First-principles data

Compound; Functional; Distance between N and its 4 nearest Ga neighbours [angstrom]; k_stretch(N–Ga) for the 4 nearest Ga atoms [eV/Å²]
gallium mononitride; r²SCAN; 1.95; 8.2